First-principles data

Task: estimate the DFT-LDA result for NaNCO(11-20) in No. 160 (film thickness 6.9 Å).
Answer: electron affinity 1.93 eV

Task: estimate the PET-MAD-S 1.6 (machine-learned potential) result for Al3InGa2P2Sb4 in No. 5.
Answer: longitudinal speed of sound in a polycrystal 4.666 km/s, transverse speed of sound in a polycrystal 2.643 km/s and elastic Debye temperature 292.1 K

Q: What does DFT (PBE) give for the (0001) surface of Ti2O3 in R-3c (11.5 Å film) (remark: doubtful: it includes the strain energy of another functional's geometry)?
A: The surface energy is 1.62 J/m2.

Q: What does DFT-LDA give for Ge_As (next to 3 Al and 1 In) in In3AlP2As2 in No. 160 (doped with 12.5% germanium) (remark: doubtful)?
A: The net spin moment of the cell is 0.115 μB and the largest spin moment on one atom is 0.010 μB.